Simulation summary

Crystal	Space group	System	Method	Remark	Work function (the lower of its 2 distinct values) [eV]	Work function (the higher of its 2 distinct values) [eV]
HfSi2(1 1 0) slab	Cmcm	C49 structure, axes c < a < b, 17.7 Å slab, relaxed in the 1×1 cell, cut between atomic planes 0.70 Å apart, with Si outermost on both sides	DFT-r2SCAN	r2SCAN probably overstates the clean faces' magnetism; may depend on the slab's thickness; the slab may have begun to change phase, so it may depend on the thickness	4.34	5.15